We ran r²SCAN+rVV10 on BiSrRbBr₆ (P3̄1c, trigonal) and found that its electron density of states mass is 13 m_e, its effective density of conduction states at 300 K is 1.2e+21 per cm³, its distance to the next conduction band is 0.00 eV, its hole mass is 18 m_e, its hole density of states mass is 18 m_e and its effective density of valence states at 300 K is 1.9e+21 per cm³.
We ran r²SCAN+rVV10 on C₁₄H₂₀O₆ (P1̄, triclinic) and found that its electron density of states mass is 13 m_e, its effective density of conduction states at 300 K is 1.2e+21 per cm³, its distance to the next conduction band is 0.35 eV, its hole mass is 4.2 m_e, its hole density of states mass is 5.2 m_e and its effective density of valence states at 300 K is 3e+20 per cm³.
We ran r2SCAN meta-GGA on MgRbH₂F (P4/mmm, tetragonal) and found that its electron density of states mass is 0.44 m_e, its effective density of conduction states at 300 K is 7.4e+18 per cm³, its distance to the next conduction band is 1.02 eV, its hole mass is 0.74 m_e, its hole density of states mass is 0.81 m_e and its effective density of valence states at 300 K is 1.8e+19 per cm³.
When RhFeI₆ (P3̄1m, trigonal) is calculated with r²SCAN+U+rVV10, the electron density of states mass is 5.3 m_e, the effective density of conduction states at 300 K is 3.1e+20 per cm³, the distance to the next conduction band of its spin is 0.00 eV, the hole mass is 1.3 m_e, the hole density of states mass is 2.0 m_e and the effective density of valence states at 300 K is 6.9e+19 per cm³.
We ran r2SCAN meta-GGA on CuRb₆Si₂O₈ (P1̄, triclinic) and found that its electron density of states mass is 21 m_e, its effective density of conduction states at 300 K is 2.3e+21 per cm³, its distance to the next conduction band of its spin is 1.15 eV, its hole density of states mass is 22 m_e, its effective density of valence states at 300 K is 2.5e+21 per cm³ and its distance to the next valence band of its spin is 0.75 eV.
We ran r2SCAN meta-GGA on Y₂TlK₃O₆ (C2/m, monoclinic) and found that its electron density of states mass is 0.59 m_e, its effective density of conduction states at 300 K is 1.1e+19 per cm³, its distance to the next conduction band is 3.36 eV, its hole mass is 4.9 m_e, its hole density of states mass is 14 m_e and its effective density of valence states at 300 K is 1.3e+21 per cm³.
We ran r2SCAN meta-GGA on MnAcIO₆ (P312, trigonal) and found that its electron density of states mass is 0.62 m_e, its effective density of conduction states at 300 K is 1.2e+19 per cm³, its distance to the next conduction band of its spin is 0.69 eV, its hole mass is 20 m_e, its hole density of states mass is 14 m_e and its effective density of valence states at 300 K is 1.4e+21 per cm³.
We ran r²SCAN+rVV10 on Ba2HBr2F (P-4m2) and found that its electron density of states mass is 0.58 m_e, its effective density of conduction states at 300 K is 1.1e+19 per cm³, its distance to the next conduction band is 0.87 eV, its hole mass is 3.1 m_e, its hole density of states mass is 4.4 m_e and its effective density of valence states at 300 K is 2.3e+20 per cm³.
When NbZnF₆ (C2/m, monoclinic) is calculated with r2SCAN meta-GGA, the electron density of states mass is 15 m_e, the effective density of conduction states at 300 K is 1.5e+21 per cm³, the distance to the next conduction band of its spin is 0.00 eV, the distance to the conduction bottom of the other spin is 0.47 eV, the hole mass is 19 m_e and the hole density of states mass is 11 m_e.
We ran r²SCAN+rVV10 on UHBr₂ (P6₃/mmc, hexagonal) and found that its electron density of states mass is 9.2 m_e, its effective density of conduction states at 300 K is 6.9e+20 per cm³, its distance to the next conduction band of its spin is 0.00 eV, its hole mass is 12 m_e, its hole density of states mass is 14 m_e and its effective density of valence states at 300 K is 1.3e+21 per cm³.
When Na2MgCl4 (Pbam) is calculated with r2SCAN meta-GGA, the electron density of states mass is 0.40 m_e, the effective density of conduction states at 300 K is 6.4e+18 per cm³, the distance to the next conduction band is 1.10 eV, the hole mass is 3.2 m_e, the hole density of states mass is 6.1 m_e and the effective density of valence states at 300 K is 3.8e+20 per cm³.
We ran r²SCAN+U+rVV10 on TiRbCs₂Cl₆ (C2/m, monoclinic) and found that its electron density of states mass is 3.0 m_e, its effective density of conduction states at 300 K is 1.3e+20 per cm³, its distance to the next conduction band of its spin is 0.02 eV, its distance to the conduction bottom of the other spin is 0.63 eV, its hole mass is 15 m_e and its hole density of states mass is 5.8 m_e.